Calculated properties

- clean GaAs(110) surface, surface Ga atom (bonded to 3 As, and to N of the adsorbate; 0.4 Å below the adsorbate-free surface's top heavy atom) beside intact adsorbed N2H4, coverage 0.74 per nm²: r²SCAN on r²SCAN+rVV10 geometries Bader charge of Ga (ground state) 0.83 e, Bader charge of Ga (with the core hole, counting its charge) 0.79 e